DFT results

Task: estimate the LDA result for hexagonal Pt<sub>6</sub>Ge<sub>2</sub>Si (space group P-62m).
Answer: volume 14.7 Å³ per atom